## Li2CuSn (F-43m), partner: MgO(001), face: (1 0 0)
r2SCAN results
work of adhesion to MgO(001) (r2SCAN): 1.02 J m-2

## Co4GeB (Pnma)
r2SCAN results
work of adhesion to MgO(001) (r2SCAN): 0.76 J m-2
MgO(001) interface energy σ_int from r2SCAN DFT: 1.84 J m-2
wetting ratio on MgO(001) (r2SCAN): 0.25

## zinc-blende GaBi
r2SCAN results
work of adhesion to MgO(001) (r2SCAN): 0.10 J m-2

## FeGe (P4/mmm), partner: MgO(001), face: (0 0 1)
r2SCAN results
work of adhesion to MgO(001) (r2SCAN): 0.40 J m-2

## Cu3Sn (Cmcm)
r2SCAN results
work of adhesion to MgO(001) (r2SCAN): 0.18 J m-2
wetting ratio on MgO(001) (r2SCAN): 0.10

## YRh2Si2 (I4/mmm)
r2SCAN results
work of adhesion to MgO(001) (r2SCAN): 0.81 J m-2

## Sr3PtSn3 (Imm2), partner: MgO(001)
r2SCAN results
work of adhesion to MgO(001) (r2SCAN): 0.22 J m-2
wetting ratio on MgO(001) (r2SCAN): 0.29

## Cu (Im-3m)
r2SCAN results
work of adhesion to MgO(001) (r2SCAN): 1.18 J m-2

## Nb5Sb4 (I4/m)
r2SCAN results
work of adhesion to MgO(001) (r2SCAN): 0.17 J m-2
MgO(001) interface energy σ_int from r2SCAN DFT: 1.66 J m-2
wetting ratio on MgO(001) (r2SCAN): 0.11

## MnAl3 (P63/mmc), partner: MgO(001)
r2SCAN results
work of adhesion to MgO(001) (r2SCAN): 0.36 J m-2
wetting ratio on MgO(001) (r2SCAN): 0.15
MgO(001) interface energy σ_int from r2SCAN DFT: 1.93 J m-2

## Pt3In7 (Im-3m)
r2SCAN results
work of adhesion to MgO(001) (r2SCAN): 0.38 J m-2
wetting ratio on MgO(001) (r2SCAN): 0.20

## La3CuGe3 (Imm2), partner: MgO(001), face: (0 0 1)
r2SCAN results
work of adhesion to MgO(001) (r2SCAN): 0.31 J m-2

## NbSn2 (Fddd)
r2SCAN results
work of adhesion to MgO(001) (r2SCAN): 0.29 J m-2

## YRh3Si2 (Imma)
r2SCAN results
work of adhesion to MgO(001) (r2SCAN): 0.51 J m-2
wetting ratio on MgO(001) (r2SCAN): 0.13

## B19 WIr, partner: MgO(001), face: (0 1 1)
r2SCAN results
work of adhesion to MgO(001) (r2SCAN): 1.05 J m-2

## Nb5Sn (Cmmm), partner: MgO(001), face: (0 0 1)
r2SCAN results
work of adhesion to MgO(001) (r2SCAN): 0.90 J m-2